Q: What does DFT (r2SCAN) give for Nb-substituted SnO2 (P42/mnm, 2.08% of the Sn sublattice, dopant concentration 5.7×10²⁰ cm⁻³) (periodically repeated neutral dopants, lattice constants fixed at the undoped r2SCAN values, no SOC) (remark: not checked against measurements; dopant states pin the Fermi level, so the carrier count is an estimate)?
A: The mean energy of the third-lowest Nb d level in the conduction band (above the valence band edge) is 3.59 eV, the bottom of the third-lowest Nb d level in the conduction band (above the valence band edge) is 3.38 eV, the top of the third-lowest Nb d level in the conduction band (above the valence band edge) is 3.68 eV, the filling of the third-lowest Nb d level in the conduction band is 0.0 % and the share on Nb of the third-lowest Nb d level in the conduction band is 68 %.